DFT (PBE) run on orthorhombic ScSn2BiO6 (Imm2) finished: mean electron mass = 0.64 electron masses
PBEsol+D3(BJ) run on monoclinic GeSi2N4 (Cc), (001) in-plane biaxial strain of -1% finished: mean electron mass = 0.83 electron masses
DFT (PBEsol) run on monoclinic In2HfSiO7 (Cm) finished: lattice constant a = 6.597 Å, lattice constant b = 8.814 Å, lattice constant c = 5.211 Å, density = 6.120 g/cm³, mean distance to the nearest neighbour = 1.832 Å, β of the conventional cell = 101.0 °
DFT (PBEsol) run on rhombohedral Cd6S4TeSe (R3) finished: mean electron mass = 0.09 electron masses
DFT (PBEsol) run on trigonal TiSi3C4 (P3m1), (0001) in-plane biaxial strain of +1.6% finished: energy relative to the unstrained cell = 8.275 meV/atom, mean in-plane stress, positive in tension = 7.364 GPa
SevenNet-l3i5 (machine-learned potential) run on EuMn2P2 (P-3m1) finished: volume = 17 Å³ per atom
AM05 run on SnTe2 (tin ditelluride), two-dimensional structure finished: work function = 5.0 eV
r2SCAN meta-GGA run on monoclinic Na2LaYO4 (C2/m), -2% [100] uniaxial strain (remark: doubtful) finished: hole mass (harmonic mean over directions) = 1.516 m_e
MACE-MPA-0 (machine-learned potential) run on ScGaO3 (R32) finished: shear modulus (Hill average) = 76.41 GPa, Young's modulus (Hill average) = 200.4 GPa, elastic constant C11 = 304.9 GPa, elastic constant C12 = 140.8 GPa, elastic constant C13 = 112.0 GPa, elastic constant C33 = 264.6 GPa
DFT-LDA run on trigonal HgZnS2 (P3m1) finished: elastic Debye temperature = 231.7 K
DFT (PBE) run on hexagonal GaNbC2 (P63mc) finished: bulk modulus = 152 GPa
CHGNet 0.3.0+D3(BJ) (machine-learned potential) run on Zr11VO24 (Pmm2), +2% biaxial strain in the (001) plane finished: volume = 12 Å³ per atom
DFT (PBE) run on Ag2TaNbS6 (Pmc21) (remark: doubtful) finished: mean electron mass = 1.56 electron masses
DFT (PBE) run on tetragonal BaCaHf2O6 (P4/mmm) finished: energy of formation = -3.4 eV per atom
PET-OMat-S (machine-learned potential) run on CsMgF3 (Pm-3m) finished: shear modulus (Hill average) = 36.65 GPa, Young's modulus (Hill average) = 92.25 GPa, elastic constant C11 = 95.32 GPa, elastic constant C12 = 47.82 GPa, elastic constant C44 = 49.03 GPa, Poisson's ratio (Hill average) = 0.258
GFN1-xTB (tight binding) run on monoclinic AlGa3N4 (Cc) finished: volume = 13 Å³ per atom